Q: What does r2SCAN give for orthorhombic BaRuN₃ (space group #26) (remark: doubtful)?
A: The formation energy per atom is -0.37 eV atom⁻¹.